Computed values

crystal & space group & method & bulk modulus B_0 [GPa] & expt. \\
\hline
wurtzite ZnO & P63mc & DFT-r2SCAN & 149 & bulk modulus = 139.4 GPa (zincite, polycrystal, 298 K, adiabatic, 99% dense, ultrasonic interferometry) \\